DFT results

[rev-vdW-DF2] In4Sb3Se [I-42m, #121]: D(E) averaged from about 0.4 eV below to about 0.4 eV above E_F = 0.293 states/eV per atom